Simulation summary

compound, system, method, remark, nuclear quadrupole coupling constant C_Q of ¹⁷O [MHz]
"indium gallium oxide (amorphous, 2 In per 1 Ga)", "O atom (bonded to 1 In and 2 Ga; 2.96 Å from the defect) at an O vacancy (charge 0; the missing O was bonded to 1 In and 2 Ga; nearest metals Ga at 1.7 Å, Ga at 2.0 Å, In at 2.4 Å, In at 2.9 Å and Ga at 3.7 Å)", LAK on r²SCAN geometries, such values missed their lab check; a learned potential made the glass; it may ionize in a larger cell, 5.25